Computed values

Pd25Ge9 [#147], Si_Ge (8-fold site), 1 in every 9 substituted
functional: r2SCAN meta-GGA
unit-cell parameter a: 7.404 Å
unit-cell parameter c: 10.60 Å
average nearest-neighbor distance at the 8-coordinate dopant site: 2.469 Å
volume change per atom: -0.485 %

HoCd2 [#191]
functional: DFT (PBEsol)
unit-cell parameter a: 4.907 Å
density: 9.139 g/cm^3
⟨d_NN⟩: 2.990 Å
separation of the closest pair of atoms: 2.833 Å

Co3ZnC [Pm-3m], Cd substituting for Zn, 12.5% Cd
functional: DFT (PBEsol)
unit-cell parameter a: 3.695 Å
average nearest-neighbor distance at the 12-coordinate dopant site: 2.677 Å
volume change per atom: 0.932 %

Y4CTe2 [C2/m]
functional: r2SCAN meta-GGA
unit-cell parameter a: 12.21 Å
b-axis length: 3.914 Å
unit-cell parameter c: 8.224 Å
density: 5.884 g/cm^3
⟨d_NN⟩: 2.661 Å
β (conventional cell): 116.6 °

Ca3Zn4 [#12], In_Zn (8-fold site), 1 in every 20 substituted
functional: r2SCAN meta-GGA
unit-cell parameter a: 5.990 Å
b-axis length: 19.20 Å
unit-cell parameter c: 3.975 Å
average nearest-neighbor distance at the 2-coordinate dopant site: 2.731 Å
volume change per atom: 0.836 %

Fe2Pt5Ni7 [#123]
functional: r2SCAN meta-GGA
unit-cell parameter a: 2.708 Å
unit-cell parameter c: 24.14 Å

Y3In4 [#148], Cd_In (8-fold site), 1 in every 16 substituted
functional: r2SCAN meta-GGA
unit-cell parameter a: 14.07 Å
unit-cell parameter c: 6.394 Å
average nearest-neighbor distance at the 8-coordinate dopant site: 3.148 Å
volume change per atom: -0.250 %

SrBiAs [#15]
functional: DFT (PBEsol)
unit-cell parameter a: 4.506 Å
b-axis length: 18.05 Å
unit-cell parameter c: 4.325 Å

Mo2BC [Cmcm]
functional: r2SCAN meta-GGA
unit-cell parameter a: 3.096 Å
b-axis length: 17.41 Å
unit-cell parameter c: 3.066 Å
density: 8.629 g/cm^3
⟨d_NN⟩: 2.037 Å
separation of the closest pair of atoms: 1.824 Å
measured: density 8.74 g/cm³ (from unit cell)

Pt3Ge2 [#63], Re_Pt (10-fold site), 1 in every 18 substituted
functional: r2SCAN meta-GGA
unit-cell parameter a: 3.496 Å
b-axis length: 12.17 Å
unit-cell parameter c: 7.600 Å
average nearest-neighbor distance at the 10-coordinate dopant site: 2.730 Å
volume change per atom: -0.255 %

NbO-type molybdenum mononitride, F_N, 1 in every 12 substituted
functional: r2SCAN meta-GGA
unit-cell parameter a: 4.113 Å
average nearest-neighbor distance at the 4-coordinate dopant site: 2.244 Å
volume change per atom: 1.386 %

zircon-type gadolinium vanadate, As_O, 1 in every 24 substituted
functional: DFT (PBEsol)
unit-cell parameter a: 7.274 Å
unit-cell parameter c: 6.345 Å
mean nearest-neighbor distance d_NN of the dopant site: 2.202 Å
volume change per atom: 3.269 %

Ga3Al2As3Sb2 [#8], Se_As (next to 1 Al and 3 Ga), 1 in every 9 substituted
functional: r2SCAN meta-GGA
unit-cell parameter a: 13.70 Å
b-axis length: 4.206 Å
unit-cell parameter c: 10.13 Å
average nearest-neighbor distance at the 4-coordinate dopant site: 2.591 Å
volume change per atom: 0.919 %

Ag3Te [#221]
functional: r2SCAN meta-GGA
unit-cell parameter a: 4.317 Å
density: 9.311 g/cm^3
⟨d_NN⟩: 3.053 Å
separation of the closest pair of atoms: 3.053 Å

Ca2OCl2 [#164]
functional: HSE06+D3
unit-cell parameter a: 3.697 Å
unit-cell parameter c: 9.053 Å
density: 2.588 g/cm^3
⟨d_NN⟩: 2.572 Å
mean O–neighbor distance (6 nearest neighbors): 2.514 Å

hexagonal GaTe [P63/mmc]
functional: r2SCAN+D3(BJ)
unit-cell parameter a: 4.069 Å
unit-cell parameter c: 17.01 Å
measured: a = 4.06, c = 16.96 Å (GaS type)

Nb5Pt4Cu [#123]
functional: r2SCAN meta-GGA
unit-cell parameter a: 2.799 Å
unit-cell parameter c: 20.32 Å
density: 13.65 g/cm^3
⟨d_NN⟩: 2.785 Å
separation of the closest pair of atoms: 2.753 Å

WAl3 [#25], Ta_W, 1 in every 8 substituted
functional: r2SCAN meta-GGA
unit-cell parameter a: 2.765 Å
b-axis length: 4.585 Å
unit-cell parameter c: 4.828 Å
average nearest-neighbor distance at the 12-coordinate dopant site: 2.805 Å
volume change per atom: 0.791 %

InAl2BP4 [#160], Ga_Al (site 1 of 2), 1 in every 8 substituted
functional: r2SCAN meta-GGA
unit-cell parameter a: 3.787 Å
unit-cell parameter c: 37.84 Å
average nearest-neighbor distance at the 4-coordinate dopant site: 2.341 Å
volume change per atom: -0.077 %

Rh4CuZnGa2 [#123], Ag_Cu, 1 in every 4 substituted
functional: r2SCAN meta-GGA
unit-cell parameter a: 4.231 Å
unit-cell parameter c: 5.984 Å
average nearest-neighbor distance at the 8-coordinate dopant site: 2.657 Å
volume change per atom: 1.429 %

rock-salt InP [Fm-3m], Mg substituting for In, 1 in 16
functional: r2SCAN meta-GGA
unit-cell parameter a: 5.484 Å
average nearest-neighbor distance at the 6-coordinate dopant site: 2.756 Å
volume change per atom: -0.444 %

Zr5Ir3 [#193], Hf_Zr (8-fold site), 1 in every 20 substituted
functional: r2SCAN meta-GGA
unit-cell parameter a: 8.031 Å
unit-cell parameter c: 5.526 Å
average nearest-neighbor distance at the 8-coordinate dopant site: 2.797 Å
volume change per atom: -0.056 %

rhombohedral barium titanium oxide, Pd_Ti, 1 in every 9 substituted
functional: r2SCAN meta-GGA
unit-cell parameter a: 5.672 Å
unit-cell parameter c: 6.969 Å
average nearest-neighbor distance at the 6-coordinate dopant site: 2.037 Å
volume change per atom: -0.615 %

RbCo2Se2 [#139], Te_Se, 1 in every 10 substituted
functional: DFT (PBEsol)
unit-cell parameter a: 3.839 Å
unit-cell parameter c: 13.71 Å
average nearest-neighbor distance at the 4-coordinate dopant site: 2.470 Å
volume change per atom: 1.972 %

ScAl4N5 [Cm], O substituting for N (site 4 of 5), 1 in 15
functional: r2SCAN meta-GGA
unit-cell parameter a: 10.53 Å
b-axis length: 3.150 Å
unit-cell parameter c: 7.755 Å
average nearest-neighbor distance at the 4-coordinate dopant site: 2.004 Å
volume change per atom: -0.076 %

aluminum monoxycarbide [#115], Si_C, 1 in every 8 substituted
functional: r2SCAN meta-GGA
unit-cell parameter a: 3.354 Å
unit-cell parameter c: 4.122 Å
average nearest-neighbor distance at the 4-coordinate dopant site: 2.260 Å
volume change per atom: 4.542 %

Rh2NiGa3 [#123]
functional: r2SCAN meta-GGA
unit-cell parameter a: 2.975 Å
unit-cell parameter c: 8.824 Å
density: 10.07 g/cm^3
⟨d_NN⟩: 2.550 Å
separation of the closest pair of atoms: 2.506 Å

Ta2WAl [#123], Zn_Al, 1 in every 8 substituted
functional: r2SCAN meta-GGA
unit-cell parameter a: 3.327 Å
unit-cell parameter c: 6.046 Å
average nearest-neighbor distance at the 14-coordinate dopant site: 2.979 Å
volume change per atom: -0.310 %

TaNb15 [#65]
functional: r2SCAN meta-GGA
unit-cell parameter a: 6.625 Å
b-axis length: 9.309 Å
unit-cell parameter c: 9.338 Å

NbNi14Zn [#123], Ru_Ni (site 4 of 5), 1 in every 28 substituted
functional: r2SCAN meta-GGA
unit-cell parameter a: 5.019 Å
unit-cell parameter c: 7.107 Å
average nearest-neighbor distance at the 12-coordinate dopant site: 2.572 Å
volume change per atom: 1.302 %

Cu9Sn2Sb [C2/m]
functional: r2SCAN meta-GGA
unit-cell parameter a: 5.452 Å
b-axis length: 5.449 Å
unit-cell parameter c: 11.76 Å

LiSr2Fe2N3 [#15]
functional: HSE06 hybrid DFT
unit-cell parameter a: 6.624 Å
b-axis length: 11.46 Å
unit-cell parameter c: 6.610 Å